DFT results

rhombohedral Na3Cr3SnS8 (R-3m) | r²SCAN | mean Bader basin volume (Na): 9.2 Å³ | mean Bader basin volume (Cr): 9.8 Å³ | mean Bader basin volume (Sn): 14.1 Å³ | mean Bader basin volume (S): 27.5 Å³
rhombohedral Ni3Tl2S2 (R-3m) | r²SCAN | mean Bader basin volume (Ni): 11.8 Å³ | mean Bader basin volume (Tl): 22.3 Å³ | mean Bader basin volume (S): 20.3 Å³